Simulation summary

- Ti2GaN (R-3m), +0.75% shear strain between [1-100] and [0001]: DFT (PBEsol) (remark: without LO-TO splitting) ω_max(Γ) 616 cm-1
- CsSnO6I (P312): SevenNet-0 (machine-learned potential) (remark: without LO-TO splitting) ω_max(Γ) 601 cm-1